Simulation summary

compound	symmetry	theory	remark	ΔEf [eV/atom]
cubic InW3	Fm-3m, cubic	PW91	-	0.6
tetragonal MoCoNiCu	I-4m2, tetragonal	revPBE	doubtful: it includes the strain energy of another functional's geometry	0.2
trigonal TaWMo	P3m1, trigonal	PET-OMat-S (machine-learned potential)	-	-0.1
trigonal Zr2CP	P-3m1, trigonal	PET-OMat-S (machine-learned potential)	-	-1.0